We ran r²SCAN on AlZn<sub>2</sub>Ti<sub>2</sub> (space group I4/mmm) and found that its largest atom-resolved magnetic moment is 0.54 μ_B, its volume magnetization μ<sub>0M</sub> is 0.00 T, its magnitude of the spin polarisation P at the Fermi energy is 0.00 % and its ferromagnetic stabilization energy relative to the lowest competing magnetic order is -6 meV per magnetic atom.
We ran r²SCAN on Al<sub>4</sub>Sb<sub>3</sub>As (space group I-42m) (temperature: 300) and found that its κ<sub>ph</sub> ∥ c (300 K, BTE, r2SCAN) is 38.10 W m⁻¹ K⁻¹.